{"formula": "Pt1 Te2", "sg": "P-3m1", "case": "Ge_{Pt} defect, 1 in every 9 substituted", "xc": "DFT-HSE06", "density of states N(E) averaged over approximately EF ± 0.4 eV [states/eV per atom]": 0.244}
{"formula": "Ir5 V1", "sg": "Amm2", "xc": "DFT-PBEsol", "density of states N(E) averaged over approximately EF ± 0.4 eV [states/eV per atom]": 0.862}